With HSE, we obtain for Pb2SnTiO6 (P4mm, No. 99) a calculated band-gap energy of 3.50 eV.

With GGA-PBEsol, we obtain for CuPt-ordered Ga2AsSb (R3m) (-1.5% biaxial strain in the (0001) plane) a calculated band-gap energy of 0.00 eV. Measurements on unstrained GaAs0.5Sb0.5 (alloy, F-43m) find a band gap of 0.81 eV.